First-principles data

| compound | space group | functional | formation enthalpy [eV per atom] |
|---|---|---|---|
| monoclinic KFeTe2 | C2/m | r²SCAN | -0.62 |